Simulation summary

A complex of a Si-on-Al substitution and a Sc-on-Al substitution (Si_Al–Sc_Al) in 2H-aluminium nitride (charge 0, spin 1/2, about C1 symmetry, nucleus: Al with 4 N at 1.87 to 1.94 Å, 2.97 Å from the atom with the most spin) was studied in HSE06 hybrid DFT, where its quadrupole coupling constant C_Q(²⁷Al) equals -3.47 MHz, its EFG asymmetry parameter η equals 0.27, its spin-up minus spin-down electron count in the atom's Voronoi cell equals 0.100 electrons, its atomic p spin population ρ_p (PAW sphere) equals 0.011 electrons and its atomic d spin population ρ_d (PAW sphere) equals 0.011 electrons.
Ta on Al's site in α-Al2O3 (space group R-3c) (charge -3, spin 1/2, about C1 symmetry, nucleus: Al with 6 O at 1.86 to 2.07 Å, 3.59 Å from the atom with the most spin) was studied in DD-PBE0 on HSE06 geometries (remark: this charge is never the stable one), where its quadrupole coupling constant C_Q(²⁷Al) equals 4.62 MHz and its spin-up minus spin-down electron count in the atom's Voronoi cell equals 0.002 electrons.
Within r2SCAN on HSE06 geometries, an Al-on-Ge substitution (Al_Ge) in α-quartz germanium(IV) oxide (space group P3_121, #152) (charge 0, spin 1/2, about C1 symmetry, nucleus: Al with 4 O at 1.70 to 1.87 Å, part of the defect, 1.87 Å from the atom with the most spin) (remark: HSE06, which gave the structure, may spread the hole too far) is found to have a quadrupole coupling constant C_Q(²⁷Al) of 14.0 MHz and a spin-up minus spin-down electron count in the atom's Voronoi cell of -0.013 electrons.
A complex of a Ge-on-Y substitution and an Al-on-Y substitution (Ge_Y–Al_Y) in cubic yttrium sesquioxide (space group Ia-3, #206) (charge 0, spin 1/2, on the Y site with 6 O at a mean 2.28 Å and the Y site with 6 O at a mean 2.28 Å, about C1 symmetry, nucleus: Al with 4 O at 1.82 to 1.89 Å, part of the defect, 3.87 Å from the atom with the most spin) was studied in DD-PBE0 on HSE06 geometries (remark: this charge is never the stable one), where its quadrupole coupling constant C_Q(²⁷Al) equals -5.68 MHz and its spin-up minus spin-down electron count in the atom's Voronoi cell equals 0.000 electrons.